DFT results

We ran r2SCAN meta-GGA on stishovite (silica) and found that its E_form is -2.9 eV atom⁻¹. As measured, it has a formation enthalpy of -874.4 kJ/mol (stishovite, 298 K).